DFT results

Q: What does LDA on r2SCAN+rVV10 geometries give for a slab model of the tetragonal Hf0.5Zr0.5O2 (110) surface (P42/nmc, free-standing, 7 cation layers) (indexed with a = 3.6 Å, b = 3.6 Å, c = 5.2 Å, alternating Hf/Zr layers, no adsorbates) (remark: not checked against measurements; the film left that phase as it relaxed, and what it became depends on the search)?
A: The absolute electrostatic potential energy difference between the vacuum regions on either side of the slab is 0.06 eV.

Q: What does r2SCAN on r2SCAN+rVV10 geometries give for a slab model of the orthorhombic Pbcn ZrO2 (100) surface (free-standing, 6 cation layers) (hkl in the 5.0 × 5.6 × 5.2 Å cell setting, 1 HF/29 Å² adsorbed on each face) (remark: not checked against measurements; the Pbcn crystal isn't quite a minimum; sensitive to the arrangement of H)?
A: The absolute electrostatic potential energy difference between the vacuum regions on either side of the slab is 0.00 eV.